First-principles data

When the In2 N1 Sb1(11-20) surface [R3m] (5.8 Å thick layer) is calculated with PBEsol, the surface energy is 0.4 J/m2.

We ran PBEsol on the point defect Va_Al^× (site 4 of 5) in Al5 Ga1 Sb6 [Pm] (periodic cell with 24 atoms) and found that its average displacement of first-nearest-neighbor atoms away from the defect site is -0.273 Å and its maximum host-atom displacement Δr_max is 0.350 Å.

When Sr2F3Cl [R3m] is calculated with PBE, the calculated minimum vertical band gap is 5.840 eV.

When HgZn2Te3 [P3m1] is calculated with PBEsol (remark: without LO-TO splitting), the highest Γ-point phonon frequency is 184 cm^-1.

We ran MACE-MPA-0 (machine-learned potential) on the Co1 Ni1 W2(110) surface [Pmmm] (8.6 Å thick layer) and found that its surface energy is 2.5 J/m2.

We ran EAM (force field) on the (001) surface of AlCu [Pmmn] (15.5 Å film) and found that its surface energy is 1.2 J/m2.

We ran PBE on As4 Si3 [P-43m] and found that its longitudinal wave speed c_L in a polycrystal is 5.151 km/s, its v_t (polycrystal) is 3.069 km/s and its Debye temperature from elastic constants is 360.4 K.

When the point defect Sn_Bi in As2 Bi1 Ga2 In1 [P3m1] (1 out of 4) is calculated with PBE (remark: doubtful), the energy of substitution is -0.1 eV.